Formula & Theory & Remark & Energy barrier for the surface reaction from the adsorbed initial state [eV] \\
\hline
SiH₂I₂(ads) → SiHI₂(ads) + H(ads) on CoSi(100) with mixed Co/Si termination & r²SCAN+rVV10//rev-vdW-DF2 & the same calculation in rev-vdW-DF2 missed its lab check; an adsorbate has partly split; it probably has a faster way to split; an earlier saddle may be higher; the slab's lower magnetic state isn't used & 0.73 \\
the reaction Hf(NH3)CpCl2* → Hf(NH3)CpCl* + Cl* on Hf/N-terminated HfN(100) & rev-vdW-DF2 & this method missed its lab check; the program warned about an electronic state & 0.43 \\
the reaction W(OH)* → WO* + H* on Si-terminated tetragonal WSi2(112) & optB88-vdW//rev-vdW-DF2 & the same calculation in rev-vdW-DF2 missed its lab check; the barrier may be too low, as DFT didn't follow the whole path & 1.26 \\
PH* → H* + P* on Rh(111) & RPBE//rev-vdW-DF2 & the saddle is mainly another motion than the bond's breaking & 0.33 \\